GaAlIn2S4 in Cm, +0.5% biaxial strain in the (010) plane by HLE17 → calculated electronic band gap 1.76 eV
FeCr2S4 in C2/m, at 3 GPa by PBEsol+DMFT → calculated electronic band gap 0.00 eV
Hf2TiGe6 in C222 by HSE06 hybrid DFT → calculated electronic band gap 0.00 eV
AlAg5 in P4/mmm by DFT (PBEsol) → calculated electronic band gap 0.00 eV
MnCr3Hf2 in R-3m by HSE06 hybrid DFT → calculated electronic band gap 0.00 eV
Lu2OSeF2 in R-3m by HSE12+SOC → calculated electronic band gap 3.96 eV
SnCdAu2SeSTe2 in Cm by HSE06 hybrid DFT → calculated electronic band gap 0.52 eV
InCu2LaO4 in P-3m1, +3% biaxial strain in the (0001) plane by HSE06 hybrid DFT → calculated electronic band gap 1.40 eV